compound & system & functional & remark & result \\
\hline
hydroxylated α-cristobalite SiO2(101) (single silanols, 4.9 OH/nm²) & band of the umbrella of CH3 bonded to C (one mode per cell) at the reacting site after the step O-H* + Hf(MeCp)2Me(OMe) → O-Hf(MeCp)Me(OMe)* + MeCpH, A_cell = 1.6 nm² & rev-vdW-DF2 & not checked against measurements; the product may have lower forms & IR intensity per cell from the dynamic dipole normal to the surface 0.2 km/mol \\
OH-terminated amorphous InGaZnO4 (6.9 OH nm⁻²) & band of the Si-O stretch of O bonded to Ga and Si (one mode per cell) at the reacting site before the step O-SiH2(NEt2)* + H2O → O-SiH2(OH)* + HNEt2 (earlier: SiH2(NEt2)2 binds at O-H and loses NEt2 as HNEt2), A_cell = 1.2 nm² & rev-vdW-DF2 & not checked against measurements; one small patch, and a learned potential made the glass & IR intensity per cell from the dynamic dipole normal to the surface 17 km/mol \\
Ru(0001) with no preadsorbed species & band of the Si-H stretch of SiH bonded to three Ru (one mode per cell) at the reacting site after the step SiH3* → SiH2* + H* (earlier: SiH4 dissociates at its bond to H), A_cell = 1.0 nm² & DFT (PBEsol) & not checked against measurements; other bonds also changed, which the equation doesn't show; the product may have lower forms & IR intensity per cell from the dynamic dipole normal to the surface 32 km/mol \\
otherwise H-passivated (111) surface of Si & band of the symmetric Si-H stretch of SiH2 bonded to two Si (one mode per cell) at the reacting site after the step Si2H6(g) → Si2H5* + H* (at two neighbouring top atoms (bare Si and bare Si)), A_cell = 1.2 nm² & DFT (PBEsol) & not checked against measurements; the product may have lower forms & IR intensity per cell from the dynamic dipole normal to the surface 1.8 km/mol \\
β-Si3N4(0001) with 6.0 NH2 and 6.0 NH per nm² & band of the Si-N stretch of NH2 bonded to Hf and Si (one mode per cell) at the reacting site before the step N-Hf(NH2)(NMe2)2* + NH3 → N-Hf(NH2)2(NMe2)* + HNMe2 (earlier: Hf(NMe2)4 binds at N-H and loses NMe2 as HNMe2, then NH3 replaces the grafted group's NMe2 with NH2, releasing HNMe2), 1.5 nm² cell & r2SCAN+rVV10 & not checked against measurements & IR intensity per cell from the dynamic dipole normal to the surface 51 km/mol \\
HfO2(-111) (monoclinic, hydroxylated, terminal OH 2.3/nm², bridging OH 2.3/nm²) & band of the bend of OH bonded to two Hf (the higher in wavenumber of 2 such; 2 modes per cell) at the reacting site before the step O-H* + Si2Cl6 → O-Si(SiCl3)Cl2* + HCl (SiCl3 = trichlorosilyl), A_cell = 1.3 nm² & DFT (PBEsol) & not checked against measurements; rough, from few k-points & in-plane infrared intensity I_x + I_y per cell 220 km/mol \\
Mo(110) with no preadsorbed species & band of the symmetric Mo-N stretch of N bonded to two C and two Mo (mixed with the motion of the slab's own bonds; one mode per cell) at the reacting site before the step NMe2* → MeN=CH2* + H* (earlier: NMe2 is adsorbed alone), A_cell = 1.1 nm² & DFT (PBEsol) & not checked against measurements & IR intensity per cell from the dynamic dipole normal to the surface 1.8 km/mol \\